Computed values

| compound | symmetry | theory | remark | magnetic moment per atom [μ_B/atom] |
|---|---|---|---|---|
| Tc2FeGe | No. 225 | r2SCAN | - | 0.00 |
| KNaTe | Pnma | r²SCAN+rVV10 | - | 0.00 |
| Cs2SeI4 | No. 139 | LDA | - | 0.00 |
| Ca2BN2Cl | R-3m | r2SCAN | - | 0.00 |
| Li3Be3SiAs2 | No. 187 | r2SCAN | - | 0.00 |
| TiTaS2 | No. 187 | r2SCAN | - | 0.00 |
| LuPo | Fm-3m | r²SCAN+rVV10 | - | 0.00 |
| NaCaAs | No. 189 | r2SCAN | - | 0.00 |
| LiAlS2 | No. 166 | r2SCAN | - | 0.00 |
| BaCeO3 | No. 221 | r²SCAN+rVV10 | - | 0.00 |
| PbRu(CN)4 | No. 4 | r²SCAN+rVV10 | - | 0.00 |
| K | No. 194 | r²SCAN+rVV10 | - | 0.00 |
| Ga2Se5 | No. 4 | r²SCAN+D4 | - | 0.00 |
| Li6Tl2P | No. 164 | r2SCAN | - | 0.00 |
| Ca3Al2P4 | No. 15 | r2SCAN | - | 0.00 |
| B2 ScRu | Pm-3m | r²SCAN+rVV10 | - | 0.00 |
| Ba2BiAlO6 | No. 225 | HSE06 | - | 0.00 |
| SnAsTe | No. 164 | vdW-DF3-opt2 | - | 0.00 |
| Sr3Cu2O4Br2 | I4/mmm | vdW-DF-cx | - | 0.00 |
| Th2Au2Zn | P4/mbm | r2SCAN | - | 0.00 |
| GeICl | No. 186 | r²SCAN+rVV10 | - | 0.00 |
| chalcopyrite ZnSiP2 | No. 122 | r²SCAN+rVV10 | - | 0.00 |
| K2BaSnTe4 | No. 121 | r²SCAN+rVV10 | - | 0.00 |
| Lu2In | No. 194 | r2SCAN | the magnetic order is undecided | 0.13 |
| Na3NbO4 | No. 160 | r2SCAN | - | 0.00 |
| Ruddlesden–Popper K2SrTa2O7 | - | r2SCAN | - | 0.00 |
| La3Si3F2 | No. 38 | r²SCAN+rVV10 | the magnetic order is undecided | 0.10 |
| Pd3In | No. 51 | LDA | - | 0.00 |
| PbSnS2 | No. 160 | r²SCAN+rVV10 | - | 0.00 |
| K4Sr2Sb2O | I4/mmm | r2SCAN | - | 0.00 |
| BaCd2 | Imma | r2SCAN | - | 0.00 |
| KCuH2 | No. 166 | r²SCAN+rVV10 | - | 0.00 |